amorphous indium gallium zinc oxide with an atomic ratio of In:Ga:Zn = 1:1:4, Zn atom (bonded to 4 O; 3.37 Å from the defect) at an O vacancy (charge +2; the missing O was bonded to 1 Ga and 3 Zn; nearest metals Zn at 2.2 Å, Zn at 2.4 Å, Ga at 2.4 Å, Zn at 2.6 Å and Ga at 3.1 Å) by r2SCAN meta-GGA (remark: such values missed their lab check; a learned potential made the glass) → ⁶⁷Zn quadrupole coupling constant (C_Q) 31.0 MHz, η (EFG) 0.37
amorphous indium gallium zinc oxide with an atomic ratio of In:Ga:Zn = 2:2:1, Zn atom (bonded to 5 O at 1.94 to 2.08 Å), defect-free, melt-quenched sample 7 by HSE06 on r2SCAN geometries (remark: such values missed their lab check; a learned potential made the glass) → ⁶⁷Zn quadrupole coupling constant (C_Q) 20.0 MHz